Computed values

Q: What does r2SCAN give for HfNF (Fdd2)?
A: The wavenumber of the lowest optical phonon at the Γ point is 103 cm-1 and the highest Γ-point phonon frequency without LO–TO splitting is 825 cm-1.

Q: What does r2SCAN+rVV10 give for copper vanadium selenide (P-43m)?
A: The wavenumber of the lowest optical phonon at the Γ point is 75 cm-1 and the highest Γ-point phonon frequency including LO–TO splitting is 353 cm-1.

Task: estimate the r2SCAN+rVV10 result for Hg<sub>2</sub>PCl<sub>2</sub> (C2/m).
Answer: wavenumber of the lowest optical phonon at the Γ point 29 cm-1 and highest Γ-point phonon frequency including LO–TO splitting 477 cm-1

Task: estimate the r2SCAN+rVV10 result for CaYCuBr6 (C2).
Answer: wavenumber of the lowest optical phonon at the Γ point 45 cm-1 and highest Γ-point phonon frequency including LO–TO splitting 258 cm-1